First-principles data

clean NiSi(010) surface (indexed in Pnma with b as the shortest axis), surface Ni atom (bonded to 5 Si, and to Cl of the adsorbate; level with the adsorbate-free surface's top heavy atom) beside intact adsorbed MoCl5, adsorption density 0.89 nm⁻² by r2SCAN+rVV10 (remark: the thin slab distorts; the surface is metastable, as it has a lower form; partly dissociated, with a bond stretched by over 18%; at best metastable, as a reacted form is lower) → shortest bond length Ni-Si 2.28 Å, longest bond length Ni-Si 2.54 Å, bond length Ni-Cl (to the adsorbate) 2.61 Å